Al(CH3CH(CH2)CH3)2(acac)* → Al(CH3CH(CH2)CH3)2* + acac* on the Al/Sc-terminated Al3Sc(111) surface, acac: acetylacetonate by harmonic transition-state theory on rev-vdW-DF2 (remark: this method missed its lab check on barriers; DFT didn't follow the whole path) => log10 of the forward rate constant in s⁻¹ (200 °C) 9.1, log10 of the forward rate constant in s⁻¹ (300 °C) 9.9, log10 of the forward rate constant in s⁻¹ (400 °C) 10.4, log10 of the backward rate constant in s⁻¹ (300 °C, per site at unit coverages) 5.8, log10 of the reaction probability per collision from the gas (300 °C) 0.0
SiHCl(a) → SiH(a) + Cl(a) on the Si-terminated (112) face of the tetragonal polymorph of MoSi2 by harmonic transition-state theory on rev-vdW-DF2 (remark: this method missed its lab check on barriers) => log10 of the forward rate constant in s⁻¹ (200 °C) 9.8, log10 of the forward rate constant in s⁻¹ (300 °C) 10.3, log10 of the forward rate constant in s⁻¹ (400 °C) 10.6
the reaction C2H4* → 2 CH2* on Si-terminated C49-TiSi2(021) (axes a < c < b) by harmonic transition-state theory on optB88-vdW//rev-vdW-DF2 (remark: the same calculation in rev-vdW-DF2 missed its lab check on barriers) => log10 of the forward rate constant in s⁻¹ (200 °C) 5.3, log10 of the forward rate constant in s⁻¹ (300 °C) 6.6, log10 of the forward rate constant in s⁻¹ (400 °C) 7.6, log10 of the backward rate constant in s⁻¹ (300 °C, per site at unit coverages) 5.2, log10 of the reaction probability per collision from the gas (300 °C) -0.8
reaction MoHCp(CO)3* → MoHCp(CO)2* + CO* on Mo(110) by harmonic transition-state theory on optB88-vdW//rev-vdW-DF2 (remark: the same calculation in rev-vdW-DF2 missed its lab check on barriers; it probably has a faster way to split) => log10 of the forward rate constant in s⁻¹ (200 °C) 12.4, log10 of the forward rate constant in s⁻¹ (300 °C) 12.5, log10 of the forward rate constant in s⁻¹ (400 °C) 12.5, log10 of the backward rate constant in s⁻¹ (300 °C, per site at unit coverages) 6.1, log10 of the reaction probability per collision from the gas (300 °C) 0.0
conversion of adsorbed AlH(CH3)2 and adsorbed TaBr5 into adsorbed AlH(CH3)2Br and adsorbed TaBr4 on Al-terminated Al3Ta(110) by harmonic transition-state theory on RPBE//rev-vdW-DF2 (remark: further bonds break past the saddle) => log10 of the forward rate constant in s⁻¹ (200 °C, per site at unit coverages) 8.3, log10 of the forward rate constant in s⁻¹ (300 °C, per site at unit coverages) 9.0, log10 of the forward rate constant in s⁻¹ (400 °C, per site at unit coverages) 9.6, log10 of the backward rate constant in s⁻¹ (300 °C, per site at unit coverages) -1.5
reaction Ir(CH2CHCHCH2)(Cp)* + O* → Ir(CH2CHCHCH2)* + cyclo[CH(O)CHCHCHCH]* on Ir(111) by harmonic transition-state theory on r²SCAN+rVV10//rev-vdW-DF2 (remark: the same calculation in rev-vdW-DF2 missed its lab check on barriers; the path may rise further; only an estimate, as no saddle converged) => log10 of the forward rate constant in s⁻¹ (200 °C, per site at unit coverages) 2.8, log10 of the forward rate constant in s⁻¹ (300 °C, per site at unit coverages) 4.5, log10 of the forward rate constant in s⁻¹ (400 °C, per site at unit coverages) 5.8, log10 of the backward rate constant in s⁻¹ (300 °C, per site at unit coverages) -18.7
reaction Rh(acac)* + H* → Rh* + Hacac* on Al/Rh-terminated RhAl(110), Hacac: acetylacetone (enol), acac: acetylacetonate by harmonic transition-state theory on r²SCAN+rVV10//rev-vdW-DF2 (remark: the same calculation in rev-vdW-DF2 missed its lab check on barriers; a much lower path may exist; an earlier saddle may be higher) => log10 of the forward rate constant in s⁻¹ (200 °C, per site at unit coverages) -7.8, log10 of the forward rate constant in s⁻¹ (300 °C, per site at unit coverages) -4.0, log10 of the forward rate constant in s⁻¹ (400 °C, per site at unit coverages) -1.2, log10 of the backward rate constant in s⁻¹ (300 °C, per site at unit coverages) 7.4
elementary step CH3CHCH* + * → CH2CHCH* + H* on Cu(111) by harmonic transition-state theory on r²SCAN+rVV10//rev-vdW-DF2 (remark: the same calculation in rev-vdW-DF2 missed its lab check on barriers) => log10 of the forward rate constant in s⁻¹ (200 °C) 2.3, log10 of the forward rate constant in s⁻¹ (300 °C) 4.1, log10 of the forward rate constant in s⁻¹ (400 °C) 5.3, log10 of the backward rate constant in s⁻¹ (300 °C, per site at unit coverages) 6.1
reaction Rh(EtCp)(chd)* + O* → Rh(cyclo[C(CHCH3)CHCHCHCH])(chd)* + OH* on Rh(211), chd: 1,3-cyclohexadiene by harmonic transition-state theory on RPBE//rev-vdW-DF2 => log10 of the forward rate constant in s⁻¹ (200 °C, per site at unit coverages) -8.2, log10 of the forward rate constant in s⁻¹ (300 °C, per site at unit coverages) -4.4, log10 of the forward rate constant in s⁻¹ (400 °C, per site at unit coverages) -1.7, log10 of the backward rate constant in s⁻¹ (300 °C, per site at unit coverages) -15.9
RuF5(a) + AlH2(a) → RuF4(a) + AlH2F(a) on a Ru(0001) surface by harmonic transition-state theory on optB88-vdW//rev-vdW-DF2 (remark: the same calculation in rev-vdW-DF2 missed its lab check on barriers; further bonds break past the saddle) => log10 of the forward rate constant in s⁻¹ (200 °C, per site at unit coverages) 11.5, log10 of the forward rate constant in s⁻¹ (300 °C, per site at unit coverages) 11.6, log10 of the forward rate constant in s⁻¹ (400 °C, per site at unit coverages) 11.7, log10 of the backward rate constant in s⁻¹ (300 °C, per site at unit coverages) -8.4
reaction Ni(tmeda)Cl2* → Ni(CH3N(CH2)CH2CH2N(CH3)CH3)Cl2* + H* on Al/Ni-terminated NiAl(110) precovered with 12.2 Al per nm², 1.64 nm² cell, tmeda: tetramethylethylenediamine by harmonic transition-state theory on RPBE//rev-vdW-DF2 (remark: an adsorbed state may be short-lived; it may split as it lands; only an estimate, as no saddle converged; may be too fast, as any rise to the separated fragments isn't counted; may be bound too weakly, as this method favours another spin) => log10 of the forward rate constant in s⁻¹ (200 °C) -1.3, log10 of the forward rate constant in s⁻¹ (300 °C) 0.9, log10 of the forward rate constant in s⁻¹ (400 °C) 2.5
CHOH* → HCO* + H* on Co/Si-terminated CoSi2(110) by harmonic transition-state theory on optB88-vdW//rev-vdW-DF2 (remark: the same calculation in rev-vdW-DF2 missed its lab check on barriers) => log10 of the forward rate constant in s⁻¹ (200 °C) 7.8, log10 of the forward rate constant in s⁻¹ (300 °C) 8.6, log10 of the forward rate constant in s⁻¹ (400 °C) 9.2, log10 of the backward rate constant in s⁻¹ (300 °C, per site at unit coverages) 4.6
CHC* → C2* + H* on Ni/Si-terminated NiSi(111) by harmonic transition-state theory on optB88-vdW//rev-vdW-DF2 (remark: the same calculation in rev-vdW-DF2 missed its lab check on barriers; the surface itself rearranges) => log10 of the forward rate constant in s⁻¹ (200 °C) 4.1, log10 of the forward rate constant in s⁻¹ (300 °C) 5.7, log10 of the forward rate constant in s⁻¹ (400 °C) 6.9, log10 of the backward rate constant in s⁻¹ (300 °C, per site at unit coverages) 4.5
the reaction cyclo[C(CH2CH3)CH2CH2CH2CH]* → cyclo[C(CH2CH3)CH2CH2CHCH]* + H* on Ni(111) by harmonic transition-state theory on optB88-vdW//rev-vdW-DF2 (remark: the same calculation in rev-vdW-DF2 missed its lab check on barriers) => log10 of the forward rate constant in s⁻¹ (200 °C) 9.9, log10 of the forward rate constant in s⁻¹ (300 °C) 10.5, log10 of the forward rate constant in s⁻¹ (400 °C) 10.9, log10 of the backward rate constant in s⁻¹ (300 °C, per site at unit coverages) 7.3, log10 of the reaction probability per collision from the gas (300 °C) 0.0
reaction Mo((CH3)3CN)(NH3)* → Mo((CH3)3CN)* + NH3* on Mo/N-terminated β-Mo2N(001) by harmonic transition-state theory on rev-vdW-DF2 (remark: this method missed its lab check on barriers) => log10 of the forward rate constant in s⁻¹ (200 °C) 6.0, log10 of the forward rate constant in s⁻¹ (300 °C) 7.3, log10 of the forward rate constant in s⁻¹ (400 °C) 8.2
the reaction Ta(Cp)* → Ta(cyclo[CCHCHCHCH])* + H* on Si-terminated TaSi2(10-12) by harmonic transition-state theory on RPBE//rev-vdW-DF2 => log10 of the forward rate constant in s⁻¹ (200 °C) -6.4, log10 of the forward rate constant in s⁻¹ (300 °C) -3.1, log10 of the forward rate constant in s⁻¹ (400 °C) -0.8, log10 of the backward rate constant in s⁻¹ (300 °C, per site at unit coverages) 0.5
elementary step CH3CCH2* + * → CH3CCH* + H* on W(110) by harmonic transition-state theory on RPBE//rev-vdW-DF2 (remark: the saddle is mainly another motion than the bond's breaking) => log10 of the forward rate constant in s⁻¹ (200 °C) 12.9, log10 of the forward rate constant in s⁻¹ (300 °C) 13.0, log10 of the forward rate constant in s⁻¹ (400 °C) 13.0, log10 of the backward rate constant in s⁻¹ (300 °C, per site at unit coverages) -0.3
reaction chain-C6* → CCCC* + C2* on Si-terminated MnP-type RhSi(011) (axes b < a < c), chain-C6: a chain of bare carbon atoms by harmonic transition-state theory on r²SCAN+rVV10//rev-vdW-DF2 (remark: the same calculation in rev-vdW-DF2 missed its lab check on barriers) => log10 of the forward rate constant in s⁻¹ (200 °C) -6.4, log10 of the forward rate constant in s⁻¹ (300 °C) -2.9, log10 of the forward rate constant in s⁻¹ (400 °C) -0.5, log10 of the backward rate constant in s⁻¹ (300 °C, per site at unit coverages) 0.4
the reaction CH2CH2OH* → CH2CHOH* + H* on Pt(111) by harmonic transition-state theory on RPBE//rev-vdW-DF2 => log10 of the forward rate constant in s⁻¹ (200 °C) 10.3, log10 of the forward rate constant in s⁻¹ (300 °C) 10.9, log10 of the forward rate constant in s⁻¹ (400 °C) 11.3, log10 of the backward rate constant in s⁻¹ (300 °C, per site at unit coverages) 6.6
decomposition SiCl2CH2CHCH2* → SiClCH2CHCH2* + Cl* over Si-terminated IrSi(011), indexed with b < a < c by harmonic transition-state theory on RPBE//rev-vdW-DF2 (remark: no saddle was found on the path) => log10 of the forward rate constant in s⁻¹ (200 °C) 11.2, log10 of the forward rate constant in s⁻¹ (300 °C) 11.6, log10 of the forward rate constant in s⁻¹ (400 °C) 11.9, log10 of the backward rate constant in s⁻¹ (300 °C, per site at unit coverages) 7.9
CH2CH* → CH2* + CH* over the Si-terminated (011) facet of PtSi (b < a < c) by harmonic transition-state theory on RPBE//rev-vdW-DF2 => log10 of the forward rate constant in s⁻¹ (200 °C) -13.0, log10 of the forward rate constant in s⁻¹ (300 °C) -8.7, log10 of the forward rate constant in s⁻¹ (400 °C) -5.6
Nb(CH3)3Cl2* + H* → Nb(CH3)3Cl* + HCl* on Si-terminated NbSi2(10-12) by harmonic transition-state theory on r²SCAN+rVV10//rev-vdW-DF2 (remark: the same calculation in rev-vdW-DF2 missed its lab check on barriers; a lower path, on which other bonds change too, may exist) => log10 of the forward rate constant in s⁻¹ (200 °C, per site at unit coverages) -5.8, log10 of the forward rate constant in s⁻¹ (300 °C, per site at unit coverages) -2.3, log10 of the forward rate constant in s⁻¹ (400 °C, per site at unit coverages) 0.1, log10 of the backward rate constant in s⁻¹ (300 °C, per site at unit coverages) 3.7
Ta(NH2)I3_ads → Ta(HI)(NH)I2_ads on TaN(10-11) (ε phase, N surface termination) by harmonic transition-state theory on RPBE//rev-vdW-DF2 (remark: the barrier may be far too high, as the path may not begin at the reactant's lowest pose; only an estimate, as no saddle converged) => log10 of the forward rate constant in s⁻¹ (200 °C) -1.8, log10 of the forward rate constant in s⁻¹ (300 °C) 0.9, log10 of the forward rate constant in s⁻¹ (400 °C) 2.8, log10 of the backward rate constant in s⁻¹ (300 °C) 11.9
splitting of Al(C2H5)3F* into Al(C2H5)2F* + C2H5* on the mixed aluminum/iridium-terminated IrAl(110) surface by harmonic transition-state theory on r²SCAN+rVV10//rev-vdW-DF2 (remark: the same calculation in rev-vdW-DF2 missed its lab check on barriers; a bond is so stretched that an adsorbate may be little more than its pieces) => log10 of the forward rate constant in s⁻¹ (200 °C) 12.8, log10 of the forward rate constant in s⁻¹ (300 °C) 13.0, log10 of the forward rate constant in s⁻¹ (400 °C) 13.1